[r2SCAN+rVV10] Pca2₁ Hf0.5Zr0.5O2 with 12.5% Yb on cation sites, compensated by vacancies on 3.12% of O sites, stress-free, single Hf14Zr14Yb4O62 special quasirandom structure, collective polarization reversal through the Pbcm intermediate with oxygen crossing the cation planes: mean displacement of the anion sublattice relative to the cation sublattice = 0.771 Å, path-averaged effective charge of an anion = -2.01 e
[r2SCAN+rVV10] orthorhombic Pca2_1 HfO2 with Y and Ce on 6.25% and 3.12% of the cation sites and compensating V_O on 1.56% of the O sites, zero pressure, single Hf29Y2CeO63 SQS realization, uniform (no nucleation or domain walls) switching through the tetragonal phase: mean displacement of the anion sublattice relative to the cation sublattice = 0.521 Å, path-averaged effective charge of an anion = -1.95 e
[r2SCAN+rVV10] Pca21-phase HfO2 in which Zr fills adjacent cation planes normal to a in turn, on 25% of the cation sites, uniform switching with interconversion of polar and spacer layers, Hf24Zr8O64 supercell, no external stress: mean displacement of the anion sublattice relative to the cation sublattice = 0.574 Å, path-averaged effective charge of an anion = -1.95 e
[r2SCAN+rVV10] Pca2₁ Hf0.5Zr0.5O2 with Y on 12.5% and Nb on 12.5% of the cation sites, all stresses relaxed to zero, one SQS model Hf12Zr12Y4Nb4O64, homogeneous (not domain-wall) switching with polar and spacer layers swapped: mean displacement of the anion sublattice relative to the cation sublattice = 0.565 Å, path-averaged effective charge of an anion = -1.97 e
[r2SCAN+rVV10] Ce-doped polar orthorhombic ZrO2 (Pca2₁) with Ce on 6.25% of cation sites, Zr30Ce2O64 SQS (one configuration), (111) film strained biaxially by -1%, collective polarization reversal, anions crossing the cation planes, Pbcm-mediated: mean displacement of the anion sublattice relative to the cation sublattice = 0.701 Å, path-averaged effective charge of an anion = -2.03 e
[r2SCAN+rVV10] Pca2₁ HfO2 with Sc on 12.5% and Nb on 12.5% of the cation sites, stress-free, single Hf24Sc4Nb4O64 special quasirandom structure, collective polarization reversal through the Pbcm intermediate with oxygen crossing the cation planes: mean displacement of the anion sublattice relative to the cation sublattice = 0.683 Å, path-averaged effective charge of an anion = -2.02 e
[r2SCAN+rVV10] lutetium-doped wurtzite GaN (16.7% of cation sites), (0001)-oriented film at +3% epitaxial strain, biaxial, one Ga40Lu8N48 special quasirandom structure, uniform switching through the hexagonal layered (h-BN-type) phase: mean displacement of the anion sublattice relative to the cation sublattice = 1.103 Å, path-averaged effective charge of an anion = -3.11 e
[r2SCAN+rVV10] orthorhombic Pca2_1 ZrO2 with La and Ce on 6.25% and 3.12% of the cation sites and compensating V_O on 1.56% of the O sites, zero pressure, single Zr29La2CeO63 SQS realization, uniform (no nucleation or domain walls) switching through the tetragonal phase: mean displacement of the anion sublattice relative to the cation sublattice = 0.497 Å, path-averaged effective charge of an anion = -1.97 e
[r2SCAN+rVV10] lanthanum-doped wurtzite Al0.75Sc0.25N (2.08% of cation sites), zero external stress, single Al35Sc12LaN48 SQS cell, concerted ferroelectric switching via layered hexagonal geometry: mean displacement of the anion sublattice relative to the cation sublattice = 1.111 Å, path-averaged effective charge of an anion = -2.99 e
[r2SCAN+rVV10] Pca2₁ ZrO2 with Lu on 6.25% and Ta on 6.25% of the cation sites, zero pressure, single Zr28Lu2Ta2O64 SQS realization, uniform (no nucleation or domain walls) switching through the tetragonal phase: mean displacement of the anion sublattice relative to the cation sublattice = 0.573 Å, path-averaged effective charge of an anion = -1.97 e
[r2SCAN+rVV10] Ti-doped polar orthorhombic HfO2 (Pca2₁) with Ti on 18.8% of cation sites, stress-free, single Hf26Ti6O64 special quasirandom structure, collective polarization reversal through the Pbcm intermediate with oxygen crossing the cation planes: mean displacement of the anion sublattice relative to the cation sublattice = 0.700 Å, path-averaged effective charge of an anion = -2.03 e
[r2SCAN+rVV10] Pca2_1 Hf0.5Zr0.5O2:W with 12.5% W and 6.25% charge-compensating vacancies, both on the cation sublattice, zero pressure, single Zr14Hf12W4O64 SQS realization, uniform (no nucleation or domain walls) switching through the tetragonal phase (remark: the polar phase is strongly distorted; the tetragonal structure is distorted): mean displacement of the anion sublattice relative to the cation sublattice = 0.428 Å, path-averaged effective charge of an anion = -1.89 e
[r2SCAN+rVV10] strontium-doped wurtzite ZnO (25% of cation sites), zero external stress, single Zn36Sr12O48 SQS cell, concerted ferroelectric switching via layered hexagonal geometry: mean displacement of the anion sublattice relative to the cation sublattice = 1.196 Å, path-averaged effective charge of an anion = -2.01 e
[r2SCAN+rVV10] wurtzite AlN with 16.7% Mg and 8.33% Ta on the cation sublattice, zero external stress, single Al36Mg8Ta4N48 SQS cell, concerted ferroelectric switching via layered hexagonal geometry: mean displacement of the anion sublattice relative to the cation sublattice = 1.160 Å, path-averaged effective charge of an anion = -3.01 e
[r2SCAN+rVV10] Pca2₁ HfO2 with 6.25% Ca on cation sites, compensated by vacancies on 3.12% of O sites, zero pressure, single Hf30Ca2O62 SQS realization, uniform (no nucleation or domain walls) switching through the tetragonal phase (remark: the tetragonal structure is distorted): mean displacement of the anion sublattice relative to the cation sublattice = 0.495 Å, path-averaged effective charge of an anion = -1.94 e
[r2SCAN+rVV10] wurtzite GaN with 12.5% Zn and 12.5% Ti on the cation sublattice, zero external stress, single Ga36Zn6Ti6N48 SQS cell, concerted ferroelectric switching via layered hexagonal geometry: mean displacement of the anion sublattice relative to the cation sublattice = 1.254 Å, path-averaged effective charge of an anion = -3.00 e
[r2SCAN+rVV10] Ti-doped polar orthorhombic ZrO2 (Pca2₁) with Ti on 6.25% of cation sites, (001)-oriented film at +1% epitaxial strain, biaxial, one Zr30Ti2O64 special quasirandom structure, uniform switching in which polar layers become spacers and vice versa: mean displacement of the anion sublattice relative to the cation sublattice = 0.517 Å, path-averaged effective charge of an anion = -1.93 e
[r2SCAN+rVV10] polar orthorhombic (Pca21) HfO2 with C on 6.25% of the cation sites, stress-free, one quasi-random Hf30C2O64 cell, uniform polarization reversal with oxygen crossing the cation planes, through Pbcm: mean displacement of the anion sublattice relative to the cation sublattice = 0.738 Å, path-averaged effective charge of an anion = -2.02 e
[r2SCAN+rVV10] Pca2₁ Hf0.5Zr0.5O2 with Y on 12.5% and Ta on 12.5% of the cation sites, zero pressure, single Hf12Zr12Y4Ta4O64 SQS realization, uniform (no nucleation or domain walls) switching through the tetragonal phase: mean displacement of the anion sublattice relative to the cation sublattice = 0.566 Å, path-averaged effective charge of an anion = -1.97 e
[r2SCAN+rVV10] polar orthorhombic (Pca21) HfO2 with Gd on 12.5% of the cation sites and compensating vacancies on 3.12% of the O sites, stress-free, one quasi-random Hf28Gd4O62 cell, uniform polarization reversal with the polar and spacer layers swapping roles: mean displacement of the anion sublattice relative to the cation sublattice = 0.480 Å, path-averaged effective charge of an anion = -1.96 e
[r2SCAN+rVV10] polar Pca2₁ orthorhombic Hf0.5Zr0.5O2, (001)-oriented film at -3% epitaxial strain, biaxial, one Hf16Zr16O64 special quasirandom structure, uniform switching in which polar layers become spacers and vice versa: mean displacement of the anion sublattice relative to the cation sublattice = 0.622 Å, path-averaged effective charge of an anion = -2.06 e
[r2SCAN+rVV10] o-HfO2:Si (Pca2₁, 6.25% of cations) with the dopants filling successive neighbouring cation planes stacked along [010], no applied stress, Hf30Si2O64 supercell, polarization reversed uniformly by way of the tetragonal phase: mean displacement of the anion sublattice relative to the cation sublattice = 0.450 Å, path-averaged effective charge of an anion = -1.92 e
[r2SCAN+rVV10] wurtzite GaN with 4.17% Mg and 4.17% Ti on the cation sublattice, zero external stress, single Ga44Mg2Ti2N48 SQS cell, concerted ferroelectric switching via layered hexagonal geometry: mean displacement of the anion sublattice relative to the cation sublattice = 1.268 Å, path-averaged effective charge of an anion = -2.98 e
[r2SCAN+rVV10] Pca2₁ HfO2 with 12.5% Yb on cation sites, compensated by vacancies on 3.12% of O sites, zero pressure, single Hf28Yb4O62 SQS realization, uniform (no nucleation or domain walls) switching through the tetragonal phase: mean displacement of the anion sublattice relative to the cation sublattice = 0.426 Å, path-averaged effective charge of an anion = -1.99 e
[r2SCAN+rVV10] Al-substituted polar orthorhombic Hf0.5Zr0.5O2 with Al on 6.25% of cation sites, having compensating vacancies on 1.56% and uncompensated vacancies on 1.56% of its O sites, stress-free, single Hf15Zr15Al2O62 special quasirandom structure, collective polarization reversal through the Pbcm intermediate with oxygen crossing the cation planes: mean displacement of the anion sublattice relative to the cation sublattice = 0.750 Å, path-averaged effective charge of an anion = -2.03 e
[r2SCAN+rVV10] Pca2₁ HfO2 with 3.12% Ba on cation sites, compensated by vacancies on 1.56% of O sites, (111)-oriented film at +2% epitaxial strain, biaxial, one Hf31BaO63 special quasirandom structure, uniform switching in which polar layers become spacers and vice versa: mean displacement of the anion sublattice relative to the cation sublattice = 0.505 Å, path-averaged effective charge of an anion = -1.93 e
[r2SCAN+rVV10] polar orthorhombic (Pca21) ZrO2 with Y on 6.25% of the cation sites and compensating vacancies on 1.56% of the O sites, (111) film at +2% biaxial strain, one quasi-random Zr30Y2O63 cell, uniform polarization reversal with oxygen crossing the cation planes, through Pbcm: mean displacement of the anion sublattice relative to the cation sublattice = 0.781 Å, path-averaged effective charge of an anion = -2.01 e
[r2SCAN+rVV10] cation–anion codoped Pca2₁ Hf0.5Zr0.5O2 (V on 6.25% of cation sites, N on 3.12% of anion sites), stress-free, single Hf15Zr15V2O62N2 special quasirandom structure, collective polarization reversal through the Pbcm intermediate with oxygen crossing the cation planes: mean displacement of the anion sublattice relative to the cation sublattice = 0.730 Å, path-averaged effective charge of an anion = -2.05 e
[r2SCAN+rVV10] Sn-doped, O-deficient polar orthorhombic Pca2_1 Hf0.5Zr0.5O2 with Sn on 6.25% of cation sites and uncompensated vacancies on 1.56% of O sites, stress-free, single Hf15Zr15Sn2O63 special quasirandom structure, collective polarization reversal through the Pbcm intermediate with oxygen crossing the cation planes: mean displacement of the anion sublattice relative to the cation sublattice = 0.693 Å, path-averaged effective charge of an anion = -2.07 e
[r2SCAN+rVV10] polar orthorhombic (Pca21) Hf0.5Zr0.5O2 with Mg on 3.12% of the cation sites and compensating vacancies on 1.56% of the O sites, (111) film at +2% biaxial strain, one quasi-random Zr16Hf15MgO63 cell, uniform polarization reversal with oxygen crossing the cation planes, through Pbcm: mean displacement of the anion sublattice relative to the cation sublattice = 0.756 Å, path-averaged effective charge of an anion = -2.01 e
[r2SCAN+rVV10] Ca-substituted polar orthorhombic ZrO2 with Ca on 3.12% of cation sites, having compensating vacancies on 1.56% and uncompensated vacancies on 1.56% of its O sites, zero pressure, single Zr31CaO62 SQS realization, uniform (no nucleation or domain walls) switching through the tetragonal phase: mean displacement of the anion sublattice relative to the cation sublattice = 0.539 Å, path-averaged effective charge of an anion = -1.97 e
[r2SCAN+rVV10] polar orthorhombic (Pca21) HfO2 with Ce on 6.25% of the cation sites, (111) film at 0% biaxial strain, one quasi-random Hf30Ce2O64 cell, uniform polarization reversal with the polar and spacer layers swapping roles: mean displacement of the anion sublattice relative to the cation sublattice = 0.558 Å, path-averaged effective charge of an anion = -1.94 e